Computed values

Crystal & Space group & System & Theory & Remark & Result \\
\hline
TaN & P-62m & Bi solute, chemical potentials bounded by the elemental phases or spontaneous vacancy formation, competing compounds not considered & RPBE on r2SCAN geometries & the same calculation in r2SCAN missed its lab check; may not be converged with the cell's size; this route is in doubt & equilibrium Ea for Ta-vacancy-assisted diffusion from the ground-state site, Ta-rich 6.69 eV; equilibrium Ea for Ta-vacancy-assisted diffusion from the ground-state site, N-rich 4.73 eV \\
Ta2C & P-3m1 & Pt solute, chemical potentials bounded by the elemental phases or spontaneous vacancy formation, competing compounds not considered & RPBE on r2SCAN geometries & the same calculation in r2SCAN missed its lab check; this route is in doubt & equilibrium Ea for Ta-vacancy-assisted diffusion from the ground-state site, Ta-rich 7.06 eV; equilibrium Ea for Ta-vacancy-assisted diffusion from the ground-state site, C-rich 6.07 eV \\
TaC & Fm-3m & Y solute, chemical potentials bounded by the elemental phases or spontaneous vacancy formation, competing compounds not considered & PBEsol on r2SCAN geometries & the same calculation in r2SCAN missed its lab check & equilibrium Ea for Ta-vacancy-assisted diffusion from the ground-state site, Ta-rich 8.93 eV; equilibrium Ea for Ta-vacancy-assisted diffusion from the ground-state site, C-rich 8.50 eV \\